Simulation summary

compound  system  functional  remark  result
reaction CrO2Cl2(g) + Si2H6(g) → CrO2(SiH3)Cl(g) + SiH3Cl(g)  -  PBE0-D3(BJ)//ωB97X-D3(BJ)  not checked against measurements  activation enthalpy at 298 K (from separated reactants, singlet path) 133.0 kJ/mol
the gas-phase reaction Co(MeCp)(chd) + NH3 → Co(NH2)(chd) + MeCpH  chd: 1,3-cyclohexadiene  ωB97M(2)//PBE0-D3(BJ)  not checked against measurements; the saddle lies below the separated products; far from the other functionals; the products need a change of spin; the barrier from the reactants' complex may be much higher  activation enthalpy at 298 K (one step, from separated reactants) 289.6 kJ/mol
the gas-phase reaction IrF5 + H2 → IrHF4 + HF  -  ωB97M(2)//PBE0-D3(BJ)  not checked against measurements; oxidative addition wasn't searched  activation enthalpy at 298 K (one step, from separated reactants) 2.7 kJ/mol
reaction MoO2Cl2(g) + Si2Cl6(g) → MoO2(SiCl3)Cl(g) + SiCl4(g)  -  PW6B95-D3(BJ)//ωB97X-D3(BJ)  not checked against measurements  activation enthalpy at 298 K (from separated reactants, singlet path) 200.0 kJ/mol
reaction Ir(acac) + SiH2Cl2 → Ir(SiH2Cl)(acac)Cl in the gas phase  acac: acetylacetonate  PBE0-D3(BJ)//ωB97X-D3(BJ)  the same calculation in ωB97M-V missed its lab check on activation energies  activation enthalpy at 298 K (from separated reactants, singlet path) -94.8 kJ/mol
the gas-phase reaction Ru(C2H5)Cp(CO)2 → RuHCp(CO)2 + C2H4  -  optB88-vdW//PBE0-D3(BJ)  the same calculation in ωB97M-V missed its lab check on main-group barriers; a bond opens before this saddle, over an unknown barrier  activation enthalpy at 298 K (one step) 182.1 kJ/mol
gas-phase reaction Si(OtBu)4 + H2S → Si(OtBu)3(SH) + tBuOH  -  r2SCAN-D4//ωB97M-V  not checked against measurements; the barrier from the reactants' complex may be much higher  activation enthalpy at 298 K (one step, from separated reactants) 161.8 kJ/mol
gas-phase reaction SiMe3(NHSiMe3) + NH3 → SiMe3(NH2) + SiMe3(NH2)  -  CCSD(T)//PBE0-D3(BJ)  not checked against measurements; the barrier from the reactants' complex may be much higher  activation enthalpy at 298 K (one step, from separated reactants) 165.7 kJ/mol